First-principles data

PBEsol+DMFT gives Ir$_{2}$CoZn (P4mm) a maximum PM-phase persistent d-shell moment of 0.467 μB, a maximum equal-time d-shell moment of 1.492 μB and a mass enhancement factor of 1.437.
PBEsol+DMFT gives a neutral oxygen vacancy defect ($\mathrm{Vac_{O}}$) in haydeeite (MgH$_{6}$Cu$_{3}$O$_{6}$Cl$_{2}$) (36-atom supercell) a maximum PM-phase persistent d-shell moment of 0.930 μB and a maximum equal-time d-shell moment of 0.972 μB.
PBEsol+DMFT predicts that a (110) film of Co$_{2}$AlSi (thickness ≈ 8 Å, indices referred to the ordered cell, Ga substituted for the outermost Al) has a maximum PM-phase persistent d-shell moment of 0.368 μB, a maximum equal-time d-shell moment of 1.393 μB and a mass enhancement factor of 1.587.
PBEsol+DMFT gives Hf3TiSe5Te3 (P3m1) a maximum PM-phase persistent d-shell moment of 0.100 μB and a maximum equal-time d-shell moment of 1.500 μB.
PBEsol+DMFT gives LiNbIrAl (F$\bar{4}$3m) a maximum PM-phase persistent d-shell moment of 0.000 μB and a maximum equal-time d-shell moment of 1.723 μB.
PBEsol+DMFT gives substitutional cobalt ($\mathrm{Co_{Si}}$) in Si (silicon) (1/32 substitution) a maximum PM-phase persistent d-shell moment of 0.219 μB and a maximum equal-time d-shell moment of 1.275 μB.
PBEsol+DMFT predicts that CoAg (P$\bar{3}$m1) has a maximum PM-phase persistent d-shell moment of 1.529 μB and a maximum equal-time d-shell moment of 1.841 μB.
PBEsol+DMFT gives Pb substituting for Ni in ilmenite NiTiO3 (R-3) (1 in 8) (remark: not the ground state) a maximum PM-phase persistent d-shell moment of 1.873 μB and a maximum equal-time d-shell moment of 1.911 μB.